{"compound": "TaTiB₂", "space_group": "P4/mmm", "method": "MACE-MPA-0 (machine-learned potential)", "lowest optical-branch frequency at the BZ center (negative for an imaginary mode) [cm⁻¹]": 167.4}
{"compound": "NiAs-type SnCu", "space_group": "P63/mmc", "system": "at 6 GPa", "method": "vdW-DF-cx", "lowest optical-branch frequency at the BZ center (negative for an imaginary mode) [cm⁻¹]": 129.8}
{"compound": "chalcopyrite NaPN2", "space_group": "I-42d", "system": "+3% biaxial strain in the (001) plane", "method": "GGA-PBEsol", "lowest optical-branch frequency at the BZ center (negative for an imaginary mode) [cm⁻¹]": 144.7, "Tr(κL)/3 at 300 K [W m-1 K-1]": 13.84, "κ_lat ⊥ c at 300 K [W m-1 K-1]": 15.18, "c-axis κ_lat at 300 K [W m-1 K-1]": 11.17, "directionally averaged lattice thermal conductivity at 300 K without isotope scattering [W m-1 K-1]": 13.85}
{"compound": "AlGaN₂", "space_group": "P4/mmm", "system": "pressure: 20 GPa", "method": "GGA-PBEsol", "lowest optical-branch frequency at the BZ center (negative for an imaginary mode) [cm⁻¹]": 244.3, "Tr(κL)/3 at 300 K [W m-1 K-1]": 54.91, "κ_lat ⊥ c at 300 K [W m-1 K-1]": 57.65, "c-axis κ_lat at 300 K [W m-1 K-1]": 49.44, "directionally averaged lattice thermal conductivity at 300 K without isotope scattering [W m-1 K-1]": 55.63}
{"compound": "PtTa₂W", "space_group": "P4/mmm", "method": "EAM (force field)", "remark": "doubtful: it relaxed to a cell whose proportions differ from the given one's by over 8%", "lowest optical-branch frequency at the BZ center (negative for an imaginary mode) [cm⁻¹]": 70.27}
{"compound": "Mo3Ni", "space_group": "Pm-3m", "method": "DFT-LDA", "lowest optical-branch frequency at the BZ center (negative for an imaginary mode) [cm⁻¹]": 193.8}
{"compound": "fluorite titanium dioxide", "method": "GGA-PBEsol", "lowest optical-branch frequency at the BZ center (negative for an imaginary mode) [cm⁻¹]": 37.66}
{"compound": "TaAg3", "space_group": "Pm-3m", "method": "MACE-MPA-0 (machine-learned potential)", "lowest optical-branch frequency at the BZ center (negative for an imaginary mode) [cm⁻¹]": 62.59}